formula; symmetry; case; method; remark; result
rearranged form of bare β-Ga2O3(010), after adsorbing 0.7 HCl per nm²; -; reaction HCl(g) → HCl(surface, split or whole), 1.37 nm² cell; HSE06//r2SCAN+rVV10; "not checked against measurements; a rebuilt layer, which a real surface needn't reach"; mean reaction energy between zero coverage and this coverage -2.07 eV
MgF₂(110) slab; -; ligand transfer F* + HCl → Cl* + HF, which hands Cl to a top Mg atom (originally bonded to 5 F), 1.58 nm² supercell; ωB97M-V//r2SCAN+rVV10; "r2SCAN+rVV10 missed its lab check on barriers; no saddle was found; the ligand ends on another atom"; activation energy from the adsorbed state 1.09 eV
Cu₂O(100) with a bridging OH density of 5.6 nm⁻², as a model of the native oxide on Cu; -; "reaction AcOH → OAc* + H* (by O-H scission; AcOH = acetic acid), surface cell area 1.43 nm²"; optB88-vdW//r2SCAN+rVV10; r2SCAN+rVV10 missed its lab check on barriers; "activation barrier from the adsorbed state 0.51 eV; TS energy relative to separated reactants -0.39 eV"
Sn(NMe2)4 adsorbed on bare MgO(100); -; not dissociated, surface concentration 0.71E14 cm-2; r2SCAN+rVV10; -; "min. d(N–Mg), adsorbate N to surface Mg 2.25 angstrom; min. d(Sn–O), adsorbate Sn to surface O 2.25 angstrom; largest change in Sn-N bond length on adsorption 0.121 angstrom; largest change in C-N bond length on adsorption 0.020 angstrom; largest change in C-H bond length on adsorption -0.014 angstrom"
clean (110) facet of W; -; "reaction C5H13O2Si* → C3H7* + C2H6O2Si* at a full inhibitor layer of trimethoxy(propyl)silane (bound by Si(nPr)(OMe)3 → SiC5H13O2* + CH2O* + ½ H2; 2.0 per nm²), surface cell area 1.48 nm²"; r2SCAN+rVV10; an unconfirmed saddle; "Bader charge on the reacting W atom in the transition state 0.39 e; Bader charge on the reacting Si atom in the transition state 1.52 e; Bader charge on the reacting C atom in the transition state -0.37 e"
polar orthorhombic (Pca21) Hf0.5Zr0.5O2 with Ge on 3.12% of the cation sites; -; stress-free, one quasi-random Zr16Hf15GeO64 cell, uniform polarization reversal with the polar and spacer layers swapping roles; r2SCAN+rVV10; another path to the same state is lower; "average volume per cation in the transition-state structure 35.54 Å3; theoretical band gap (at the transition state) 4.7 eV"
dissociation of TaOI into TaO and I in the gas phase; -; -; B2GP-PLYP-D3(BJ)//ωB97X-D3(BJ); "not checked against measurements; includes a large, rough spin-orbit shift; a ground state's spin is unsure"; 0 K bond dissociation energy 3.00 eV
amorphous mixed oxide of indium, gallium and zinc in the atomic proportions 1:1:2; -; "O atom (neighbours Zn at 2.01 Å (which has 4 O), In at 2.08 Å (4 O), In at 2.19 Å (6 O), In at 2.20 Å (6 O); 4.0 Å from the defect) at an O vacancy holding one H (charge 0; as H on metal; the missing O was bonded to 1 In and 2 Zn; nearest metals Zn at 1.8 Å, Zn at 2.2 Å, Zn at 2.8 Å, In at 3.0 Å and Zn at 3.3 Å)"; LAK on r2SCAN geometries; "not checked against measurements; a learned potential made the glass; it may ionize in a larger cell; this form is never the stable one in HSE06"; "A_iso(¹⁷O) -82.0 MHz; oxygen-17 principal hyperfine parameter A of smallest magnitude -72.0 MHz; principal ¹⁷O HFCC (middle in magnitude) -72.0 MHz; principal value of A(¹⁷O) with the largest magnitude -102 MHz"
an isolated pair of neutral C and Tl atoms; -; lowest electronic state found, relative to the separate atoms; scalar-relativistic MP2; not checked against measurements; "V(r = 0.2 Å) 7675.4 eV; V(r = 0.3 Å) 3130.1 eV; V(r = 0.35 Å) 2117.3 eV; V(r = 0.4 Å) 1482.3 eV; V(r = 0.45 Å) 1071.6 eV; V(r = 0.5 Å) 793.3 eV"
quartz (SiO₂); P3₂21; interstitial Fe (Feᵢ), charge +1, spin 3/2, about C2 symmetry, nucleus: Si with 4 O at 1.60 to 1.65 Å, 2.94 Å from the atom with the most spin, mean of 2 alike; HSE06 hybrid DFT; the isotropic part lacks core polarization; "²⁹Si isotropic hyperfine coupling constant -0.47 MHz; anisotropic part b of the silicon-29 hyperfine interaction (where A∥ = a + 2b) -0.57 MHz"
cubic In₂O₃; -; N substitutional on O (NO), 1 × 10²⁰ defects per cm³ in the +3 charge state, 2 unpaired spins each, nitrogen displaced from the lattice site on relaxation, excluding scattering by free carriers; r2SCAN + T-matrix and Boltzmann transport; "this method missed its lab check on dopants that give free carriers; the defect's scattering is probably a little low; leaves out scattering by the defect's spin or reorientation; rough, as an atom is too loosely held to be harmonic"; "average inverse relaxation time for phonon-defect scattering at 0.5 THz (force-constant change ΔK only) 0.63 ns⁻¹; average inverse relaxation time for phonon-defect scattering at 1 THz (force-constant change ΔK only) 19 ns⁻¹; average inverse relaxation time for phonon-defect scattering at 1.5 THz (force-constant change ΔK only) 140 ns⁻¹; average inverse relaxation time for phonon-defect scattering at 2 THz (force-constant change ΔK only) 76 ns⁻¹; average inverse relaxation time for phonon-defect scattering at 3 THz (force-constant change ΔK only) 110 ns⁻¹; average inverse relaxation time for phonon-defect scattering at 4 THz (force-constant change ΔK only) 110 ns⁻¹"
the gas-phase dissociative electron attachment e⁻ + SiFClBr2 → SiFClBr + Br⁻; -; -; PBE0-D3(BJ)//ωB97X-D3(BJ); not checked against measurements; thermochemical reaction threshold ΔE(0 K) 0.64 eV
corundum (Al₂O₃); -; Ni substitutional on Al (NiAl), defect charge -1, spin magnetic moment 2 μ_B; GGA-PBEsol; -; "on-site force constant of Ni along the softest direction 14.8 eV/Å²; intermediate principal value of the onsite force-constant tensor Φ_ii of the nickel atom 17.9 eV/Å²; on-site IFC of Ni (stiffest axis) 17.9 eV/Å²"
Cu(111) (fcc)/TiSi(010) (FeB-type) contact; -; from bottom to top, 12:2 cell coincidence, strain no more than 0.7%, close-packed rows aligned; GGA-PBEsol; "the same calculation in r2SCAN missed its lab check; an idealized interface"; work of adhesion of TiSi on Cu 2.87 J m⁻²
F interstitial defect in a low-density amorphous InGaZnO₄ network (4.75 g cm⁻³); -; site of a threefold-coordinated fluoride anion at charge -1, F–Zn distances of 1.96, 2.15 and 2.27 Å, Fermi energy at the conduction band edge, with respect to ½F₂; HSE06 hybrid DFT; "a learned potential made the glass; not checked against measurements; one site in one model"; E_f (q = -1) -3.53 eV
polar orthorhombic (Pca21) ZrO2 with N on 3.12% of the anion sites and F on 3.12% of the anion sites; -; Zr₃₂O₆₀N₂F₂ supercell, zero stress; HSE06 hybrid DFT; -; "mean static k value at fixed strain 24.2; static relative permittivity ε_r along the long axis a at constant strain 20.9; ε_22(0), electronic plus ionic, at fixed strain 25.3; κ along the polar axis c (static, fixed strain) 26.5"